DFT results

When silicon-boron-nitrogen glass (59 at.% Si, 5 at.% B and 36 at.% N, ρ = 2.596 g/cm³) is calculated with r2SCAN+rVV10 (remark: a learned potential made the glass; this method failed its lab check; its conductivities tend to be low), the Allen-Feldman thermal conductivity (100 K) is 0.432 W/(m K), the Allen-Feldman thermal conductivity (150 K) is 0.633 W/(m K), the Allen-Feldman thermal conductivity (200 K) is 0.766 W/(m K), the Allen-Feldman thermal conductivity (250 K) is 0.854 W/(m K), the Allen-Feldman thermal conductivity (400 K) is 0.986 W/(m K) and the Allen-Feldman thermal conductivity (500 K) is 1.03 W/(m K).
When amorphous Si23As18Se41Te18 is calculated with r2SCAN+rVV10 (remark: a learned potential made the glass; this method failed its lab check; its conductivities tend to be low), the Allen-Feldman thermal conductivity (100 K) is 0.114 W/(m K), the Allen-Feldman thermal conductivity (150 K) is 0.122 W/(m K), the Allen-Feldman thermal conductivity (200 K) is 0.126 W/(m K), the Allen-Feldman thermal conductivity (250 K) is 0.129 W/(m K), the Allen-Feldman thermal conductivity (400 K) is 0.132 W/(m K) and the Allen-Feldman thermal conductivity (500 K) is 0.133 W/(m K).
We ran r2SCAN+rVV10 on Sn$_{0.59}$Al$_{0.25}$Ga$_{0.16}$O$_{1.79}$ glass (remark: a learned potential made the glass; this method failed its lab check; its conductivities tend to be low) and found that its Allen-Feldman thermal conductivity (600 K) is 1.00 W/(m K).
When amorphous Hf65Ba35 oxide is calculated with r2SCAN+rVV10 (remark: a learned potential made the glass; this method failed its lab check; its conductivities tend to be low), the Allen-Feldman thermal conductivity (100 K) is 0.334 W/(m K), the Allen-Feldman thermal conductivity (150 K) is 0.436 W/(m K), the Allen-Feldman thermal conductivity (200 K) is 0.511 W/(m K), the Allen-Feldman thermal conductivity (250 K) is 0.565 W/(m K), the Allen-Feldman thermal conductivity (400 K) is 0.648 W/(m K) and the Allen-Feldman thermal conductivity (500 K) is 0.673 W/(m K).
When amorphous Al62Hf38 oxide is calculated with r2SCAN+rVV10 (remark: a learned potential made the glass; this method failed its lab check; its conductivities tend to be low), the Allen-Feldman thermal conductivity (600 K) is 1.19 W/(m K).
We ran r2SCAN+rVV10 on amorphous Al85Sc15 oxynitride with 50% N (remark: a learned potential made the glass; this method failed its lab check; its conductivities tend to be low) and found that its Allen-Feldman thermal conductivity (100 K) is 0.540 W/(m K), its Allen-Feldman thermal conductivity (150 K) is 0.858 W/(m K), its Allen-Feldman thermal conductivity (200 K) is 1.10 W/(m K), its Allen-Feldman thermal conductivity (250 K) is 1.27 W/(m K), its Allen-Feldman thermal conductivity (400 K) is 1.56 W/(m K) and its Allen-Feldman thermal conductivity (500 K) is 1.66 W/(m K).
We ran r2SCAN+rVV10 on Zr$_{0.5}$Ti$_{0.3}$La$_{0.2}$O$_{1.9}$ glass (remark: a learned potential made the glass; this method failed its lab check; its conductivities tend to be low) and found that its Allen-Feldman thermal conductivity (100 K) is 0.466 W/(m K), its Allen-Feldman thermal conductivity (150 K) is 0.657 W/(m K), its Allen-Feldman thermal conductivity (200 K) is 0.794 W/(m K), its Allen-Feldman thermal conductivity (250 K) is 0.892 W/(m K), its Allen-Feldman thermal conductivity (400 K) is 1.05 W/(m K) and its Allen-Feldman thermal conductivity (500 K) is 1.09 W/(m K).
When Hf$_{0.82}$Mg$_{0.1}$La$_{0.08}$O$_x$ glass is calculated with r2SCAN+rVV10 (remark: a learned potential made the glass; this method failed its lab check; its conductivities tend to be low), the Allen-Feldman thermal conductivity (100 K) is 0.413 W/(m K), the Allen-Feldman thermal conductivity (150 K) is 0.573 W/(m K), the Allen-Feldman thermal conductivity (200 K) is 0.694 W/(m K), the Allen-Feldman thermal conductivity (250 K) is 0.782 W/(m K), the Allen-Feldman thermal conductivity (400 K) is 0.923 W/(m K) and the Allen-Feldman thermal conductivity (500 K) is 0.966 W/(m K).
When amorphous Sb37Te63 is calculated with r2SCAN+rVV10 (remark: a learned potential made the glass; this method failed its lab check; its conductivities tend to be low), the Allen-Feldman thermal conductivity (100 K) is 0.159 W/(m K), the Allen-Feldman thermal conductivity (150 K) is 0.166 W/(m K), the Allen-Feldman thermal conductivity (200 K) is 0.169 W/(m K), the Allen-Feldman thermal conductivity (250 K) is 0.170 W/(m K), the Allen-Feldman thermal conductivity (400 K) is 0.171 W/(m K) and the Allen-Feldman thermal conductivity (500 K) is 0.172 W/(m K).
When silicon aluminum oxynitride glass (Si$_{0.75}$Al$_{0.25}$O$_{0.732}$N$_{0.762}$) is calculated with r2SCAN+rVV10 (remark: a learned potential made the glass; this method failed its lab check; its conductivities tend to be low), the Allen-Feldman thermal conductivity (600 K) is 1.54 W/(m K).
We ran r2SCAN+rVV10 on Hf$_{0.48}$Al$_{0.25}$La$_{0.16}$Ti$_{0.11}$O$_{1.79}$ glass (remark: a learned potential made the glass; this method failed its lab check; its conductivities tend to be low) and found that its Allen-Feldman thermal conductivity (100 K) is 0.369 W/(m K), its Allen-Feldman thermal conductivity (150 K) is 0.519 W/(m K), its Allen-Feldman thermal conductivity (200 K) is 0.636 W/(m K), its Allen-Feldman thermal conductivity (250 K) is 0.723 W/(m K), its Allen-Feldman thermal conductivity (400 K) is 0.867 W/(m K) and its Allen-Feldman thermal conductivity (500 K) is 0.912 W/(m K).
When amorphous Ti80Pb20 oxide is calculated with r2SCAN+rVV10 (remark: a learned potential made the glass; this method failed its lab check; its conductivities tend to be low), the Allen-Feldman thermal conductivity (600 K) is 1.08 W/(m K).
When Si$_{0.55}$Ca$_{0.36}$Mg$_{0.09}$O$_{1.55}$ glass is calculated with r2SCAN+rVV10 (remark: a learned potential made the glass; this method failed its lab check; its conductivities tend to be low), the Allen-Feldman thermal conductivity (600 K) is 0.961 W/(m K).
When amorphous Ge33Se51Te16 is calculated with r2SCAN+rVV10 (remark: a learned potential made the glass; this method failed its lab check; its conductivities tend to be low), the Allen-Feldman thermal conductivity (600 K) is 0.148 W/(m K).
When Al$_{0.58}$Hf$_{0.42}$O$_{1.71}$ glass is calculated with r2SCAN+rVV10 (remark: a learned potential made the glass; this method failed its lab check; its conductivities tend to be low), the Allen-Feldman thermal conductivity (100 K) is 0.380 W/(m K), the Allen-Feldman thermal conductivity (150 K) is 0.577 W/(m K), the Allen-Feldman thermal conductivity (200 K) is 0.738 W/(m K), the Allen-Feldman thermal conductivity (250 K) is 0.861 W/(m K), the Allen-Feldman thermal conductivity (400 K) is 1.07 W/(m K) and the Allen-Feldman thermal conductivity (500 K) is 1.14 W/(m K).
We ran r2SCAN+rVV10 on Se$_{0.82}$Ge$_{0.13}$Sb$_{0.05}$ glass (remark: a learned potential made the glass; this method failed its lab check; its conductivities tend to be low) and found that its Allen-Feldman thermal conductivity (600 K) is 0.133 W/(m K).
We ran r2SCAN+rVV10 on amorphous Si78La22 oxide (remark: a learned potential made the glass; this method failed its lab check; its conductivities tend to be low) and found that its Allen-Feldman thermal conductivity (600 K) is 0.845 W/(m K).
When amorphous Hf62Si38 oxynitride with 11% N is calculated with r2SCAN+rVV10 (remark: a learned potential made the glass; this method failed its lab check; its conductivities tend to be low), the Allen-Feldman thermal conductivity (100 K) is 0.334 W/(m K), the Allen-Feldman thermal conductivity (150 K) is 0.456 W/(m K), the Allen-Feldman thermal conductivity (200 K) is 0.550 W/(m K), the Allen-Feldman thermal conductivity (250 K) is 0.620 W/(m K), the Allen-Feldman thermal conductivity (400 K) is 0.742 W/(m K) and the Allen-Feldman thermal conductivity (500 K) is 0.784 W/(m K).
When Hf$_{0.53}$Al$_{0.47}$O$_{1.77}$ glass is calculated with r2SCAN+rVV10 (remark: a learned potential made the glass; this method failed its lab check; its conductivities tend to be low), the Allen-Feldman thermal conductivity (100 K) is 0.377 W/(m K), the Allen-Feldman thermal conductivity (150 K) is 0.554 W/(m K), the Allen-Feldman thermal conductivity (200 K) is 0.697 W/(m K), the Allen-Feldman thermal conductivity (250 K) is 0.806 W/(m K), the Allen-Feldman thermal conductivity (400 K) is 0.991 W/(m K) and the Allen-Feldman thermal conductivity (500 K) is 1.05 W/(m K).
When CH glass (atomic ratio C:H = 81:19, ρ = 2.482 g/cm³) is calculated with r2SCAN+rVV10 (remark: a learned potential made the glass; this method failed its lab check; its conductivities tend to be low), the Allen-Feldman thermal conductivity (100 K) is 0.424 W/(m K), the Allen-Feldman thermal conductivity (150 K) is 0.777 W/(m K), the Allen-Feldman thermal conductivity (200 K) is 1.13 W/(m K), the Allen-Feldman thermal conductivity (250 K) is 1.44 W/(m K), the Allen-Feldman thermal conductivity (400 K) is 2.12 W/(m K) and the Allen-Feldman thermal conductivity (500 K) is 2.40 W/(m K).
We ran r2SCAN+rVV10 on Sn$_{0.56}$Zn$_{0.38}$Zr$_{0.06}$O$_{1.62}$ glass (remark: a learned potential made the glass; this method failed its lab check; its conductivities tend to be low) and found that its Allen-Feldman thermal conductivity (100 K) is 0.456 W/(m K), its Allen-Feldman thermal conductivity (150 K) is 0.610 W/(m K), its Allen-Feldman thermal conductivity (200 K) is 0.716 W/(m K), its Allen-Feldman thermal conductivity (250 K) is 0.790 W/(m K), its Allen-Feldman thermal conductivity (400 K) is 0.905 W/(m K) and its Allen-Feldman thermal conductivity (500 K) is 0.940 W/(m K).
We ran r2SCAN+rVV10 on S$_{0.72}$Ag$_{0.21}$Sb$_{0.07}$ glass (remark: a learned potential made the glass; this method failed its lab check; its conductivities tend to be low) and found that its Allen-Feldman thermal conductivity (100 K) is 0.173 W/(m K), its Allen-Feldman thermal conductivity (150 K) is 0.189 W/(m K), its Allen-Feldman thermal conductivity (200 K) is 0.196 W/(m K), its Allen-Feldman thermal conductivity (250 K) is 0.200 W/(m K), its Allen-Feldman thermal conductivity (400 K) is 0.205 W/(m K) and its Allen-Feldman thermal conductivity (500 K) is 0.206 W/(m K).
When Te$_{0.56}$Si$_{0.21}$Ge$_{0.15}$Se$_{0.08}$ glass is calculated with r2SCAN+rVV10 (remark: a learned potential made the glass; this method failed its lab check; its conductivities tend to be low), the Allen-Feldman thermal conductivity (100 K) is 0.114 W/(m K), the Allen-Feldman thermal conductivity (150 K) is 0.119 W/(m K), the Allen-Feldman thermal conductivity (200 K) is 0.121 W/(m K), the Allen-Feldman thermal conductivity (250 K) is 0.122 W/(m K), the Allen-Feldman thermal conductivity (400 K) is 0.123 W/(m K) and the Allen-Feldman thermal conductivity (500 K) is 0.124 W/(m K).
When Sn$_{0.44}$Al$_{0.35}$In$_{0.21}$O$_{1.72}$ glass is calculated with r2SCAN+rVV10 (remark: a learned potential made the glass; this method failed its lab check; its conductivities tend to be low), the Allen-Feldman thermal conductivity (600 K) is 0.929 W/(m K).
We ran r2SCAN+rVV10 on amorphous Ge34Te53Se13 (remark: a learned potential made the glass; this method failed its lab check; its conductivities tend to be low) and found that its Allen-Feldman thermal conductivity (600 K) is 0.141 W/(m K).
When Sb$_{0.59}$Se$_{0.35}$Sn$_{0.06}$ glass is calculated with r2SCAN+rVV10 (remark: a learned potential made the glass; this method failed its lab check; its conductivities tend to be low), the Allen-Feldman thermal conductivity (600 K) is 0.177 W/(m K).
We ran r2SCAN+rVV10 on Zr$_{0.5}$La$_{0.38}$Si$_{0.12}$O$_{1.81}$ glass (remark: a learned potential made the glass; this method failed its lab check; its conductivities tend to be low) and found that its Allen-Feldman thermal conductivity (600 K) is 0.911 W/(m K).
When Hf$_{0.74}$Sc$_{0.26}$O$_{1.87}$ glass is calculated with r2SCAN+rVV10 (remark: a learned potential made the glass; this method failed its lab check; its conductivities tend to be low), the Allen-Feldman thermal conductivity (100 K) is 0.411 W/(m K), the Allen-Feldman thermal conductivity (150 K) is 0.577 W/(m K), the Allen-Feldman thermal conductivity (200 K) is 0.703 W/(m K), the Allen-Feldman thermal conductivity (250 K) is 0.793 W/(m K), the Allen-Feldman thermal conductivity (400 K) is 0.938 W/(m K) and the Allen-Feldman thermal conductivity (500 K) is 0.982 W/(m K).
When Hf₀.₅₇Al₀.₄₃Ox glass is calculated with r2SCAN+rVV10 (remark: a learned potential made the glass; this method failed its lab check; its conductivities tend to be low), the Allen-Feldman thermal conductivity (100 K) is 0.372 W/(m K), the Allen-Feldman thermal conductivity (150 K) is 0.547 W/(m K), the Allen-Feldman thermal conductivity (200 K) is 0.690 W/(m K), the Allen-Feldman thermal conductivity (250 K) is 0.799 W/(m K), the Allen-Feldman thermal conductivity (400 K) is 0.984 W/(m K) and the Allen-Feldman thermal conductivity (500 K) is 1.04 W/(m K).
When SiCNH glass (atomic ratio Si:C:N:H = 28:61:5:6, ρ = 2.060 g/cm³) is calculated with r2SCAN+rVV10 (remark: a learned potential made the glass; this method failed its lab check; its conductivities tend to be low), the Allen-Feldman thermal conductivity (600 K) is 1.03 W/(m K).
When amorphous Al56Lu33Ti11 oxide is calculated with r2SCAN+rVV10 (remark: a learned potential made the glass; this method failed its lab check; its conductivities tend to be low), the Allen-Feldman thermal conductivity (100 K) is 0.367 W/(m K), the Allen-Feldman thermal conductivity (150 K) is 0.549 W/(m K), the Allen-Feldman thermal conductivity (200 K) is 0.693 W/(m K), the Allen-Feldman thermal conductivity (250 K) is 0.801 W/(m K), the Allen-Feldman thermal conductivity (400 K) is 0.983 W/(m K) and the Allen-Feldman thermal conductivity (500 K) is 1.04 W/(m K).
When Si$_7$H$_3$ glass (ρ = 1.919 g/cm³) is calculated with r2SCAN+rVV10 (remark: a learned potential made the glass; this method failed its lab check; its conductivities tend to be low), the Allen-Feldman thermal conductivity (100 K) is 0.300 W/(m K), the Allen-Feldman thermal conductivity (150 K) is 0.382 W/(m K), the Allen-Feldman thermal conductivity (200 K) is 0.431 W/(m K), the Allen-Feldman thermal conductivity (250 K) is 0.462 W/(m K), the Allen-Feldman thermal conductivity (400 K) is 0.505 W/(m K) and the Allen-Feldman thermal conductivity (500 K) is 0.517 W/(m K).